Crystal; Symmetry; Case; Functional; V/N [Å^3/atom]
rhombohedral MnZnF6; R-3; -; r2SCAN+U; 12
trigonal SnLi2N2; P-3m1; -; r²SCAN; 10
orthorhombic CuRuTb; Imma; -; r²SCAN; 17
cubic Ti3ScN; Pm-3m; -; r²SCAN; 15
monoclinic AlGa2InO6; C2/c; -; r2SCANh; 11
monoclinic MnTi15Si16; Cm; -; r²SCAN; 15
V64BC15; I-4m2; no spin; r²SCAN; 12
tetragonal Cd2SeS; P-4m2; -; r2SCAN+rVV10; 27